r2SCAN+rVV10 with HSE06 band edges run on InP(100)/hexagonal MoTe2(0001) heterointerface finished: valence-band offset (InP minus MoTe2) = 0.23 eV, conduction-band offset (InP minus MoTe2) = 0.40 eV
r2SCAN+rVV10 run on Pt(111)/La2SiO5(−101) (remark: this method failed a lab check: a work of adhesion's change between two substrates) finished: interface separation energy = 1.16 J m⁻², work of adhesion (capped at twice the metal surface energy) = 1.16 J m⁻², equilibrium contact angle = 117 degrees
r2SCAN+rVV10 run on SrTl(110)/Ti2AlC(0001) junction finished: work of separation per unit area = 2.34 J m⁻², minimum atom–atom distance between film and substrate = 2.80 Å, contact potential difference Φ(SrTl) − Φ(Ti2AlC) = -1.69 eV
r2SCAN+rVV10 run on R-3m PtTe(0001) on P-6m2 MoP(0001) finished: work of separation per unit area = 2.46 J m⁻², minimum atom–atom distance between film and substrate = 2.64 Å, contact potential difference Φ(PtTe) − Φ(MoP) = 0.49 eV
r2SCAN+rVV10 run on I4/mmm Ca2ZnN2(001) on Amm2 BaTiO3(100) finished: work of separation per unit area = 1.53 J m⁻², minimum atom–atom distance between film and substrate = 1.90 Å, interface dipole Δ = -3.17 eV
a dielectric-dependent hybrid + spin-orbit coupling run on β-Al1.25In0.25Ga0.5O3/β-In0.25Ga1.75O3 on β-Ga2O3(−201) finished: conduction-band offset (β-In0.25Ga1.75O3 minus β-Al1.25In0.25Ga0.5O3) = -0.794 eV, theoretical band gap Eg of β-Al1.25In0.25Ga0.5O3 = 5.958 eV, theoretical band gap Eg of β-In0.25Ga1.75O3 = 4.871 eV
r2SCAN+rVV10 run on W(110)/PbF2(110) (remark: this method failed a lab check: a work of adhesion's change between two substrates) finished: interface separation energy = 1.34 J m⁻², work of adhesion (capped at twice the metal surface energy) = 1.34 J m⁻², equilibrium contact angle = 131 degrees
r2SCAN+rVV10 with HSE06 band edges run on CaTiO3(100)/PbSe(110) heterointerface finished: valence-band offset (CaTiO3 minus PbSe) = -3.13 eV